Computed values

Within B3PW91, Y2CuAgO4 (yttrium copper silver oxide) (P-6m2) is found to have a theoretical energy band gap of 3.83 eV.

Within HSE06 hybrid DFT, AlInPSb (P-4m2) is found to have a theoretical energy band gap of 0.95 eV.